{"formula": "orthorhombic iron(III) oxide", "sg": "Pna21", "case": "at 600 K", "xc": "r²SCAN+U", "50% thermal conductivity accumulation frequency at 100 nm grain size [cm-1]": 68, "90% thermal conductivity accumulation frequency at 100 nm grain size [cm-1]": 236}
{"formula": "SrAs", "sg": "P-62m", "case": "at 600 K", "xc": "r²SCAN+rVV10", "50% thermal conductivity accumulation frequency at 100 nm grain size [cm-1]": 66, "90% thermal conductivity accumulation frequency at 100 nm grain size [cm-1]": 122}
{"formula": "orthorhombic AgBaSTe2Y", "sg": "Cmcm", "case": "at 600 K", "xc": "r²SCAN+rVV10", "50% thermal conductivity accumulation frequency at 100 nm grain size [cm-1]": 39, "90% thermal conductivity accumulation frequency at 100 nm grain size [cm-1]": 101}
{"formula": "Ba3Hf2VO9", "sg": "C2/m", "case": "at 300 K", "xc": "r²SCAN+U", "50% thermal conductivity accumulation frequency at 100 nm grain size [cm-1]": 100, "90% thermal conductivity accumulation frequency at 100 nm grain size [cm-1]": 285}
{"formula": "cubic AlCr4CuTe8", "sg": "F-43m", "case": "at 300 K", "xc": "r²SCAN+rVV10", "50% thermal conductivity accumulation frequency at 100 nm grain size [cm-1]": 52, "90% thermal conductivity accumulation frequency at 100 nm grain size [cm-1]": 93}
{"formula": "tetragonal BaSrTe2", "sg": "P4/mmm", "case": "at 600 K", "xc": "r²SCAN+rVV10", "50% thermal conductivity accumulation frequency at 100 nm grain size [cm-1]": 54, "90% thermal conductivity accumulation frequency at 100 nm grain size [cm-1]": 81}
{"formula": "rhombohedral AlSbTeZn", "sg": "R3m", "case": "at 600 K", "xc": "r²SCAN+rVV10", "50% thermal conductivity accumulation frequency at 100 nm grain size [cm-1]": 59, "90% thermal conductivity accumulation frequency at 100 nm grain size [cm-1]": 98}
{"formula": "Pd2GeO6", "sg": "C2/m", "case": "at 300 K", "xc": "r²SCAN+rVV10", "50% thermal conductivity accumulation frequency at 100 nm grain size [cm-1]": 136, "90% thermal conductivity accumulation frequency at 100 nm grain size [cm-1]": 261}
{"formula": "spinel CdFe2O4", "sg": "Fd-3m", "case": "at 300 K", "xc": "r²SCAN+U", "50% thermal conductivity accumulation frequency at 100 nm grain size [cm-1]": 77, "90% thermal conductivity accumulation frequency at 100 nm grain size [cm-1]": 231}
{"formula": "orthorhombic AlCuSSe", "sg": "I212121", "case": "at 600 K", "xc": "r2SCAN", "50% thermal conductivity accumulation frequency at 100 nm grain size [cm-1]": 44, "90% thermal conductivity accumulation frequency at 100 nm grain size [cm-1]": 117}
{"formula": "ZnGa4As4S", "sg": "R3m", "case": "at 300 K", "xc": "r2SCAN", "50% thermal conductivity accumulation frequency at 100 nm grain size [cm-1]": 76, "90% thermal conductivity accumulation frequency at 100 nm grain size [cm-1]": 147}
{"formula": "orthorhombic SSe2Y2", "sg": "Cmcm", "case": "at 600 K", "xc": "r2SCAN", "50% thermal conductivity accumulation frequency at 100 nm grain size [cm-1]": 88, "90% thermal conductivity accumulation frequency at 100 nm grain size [cm-1]": 225}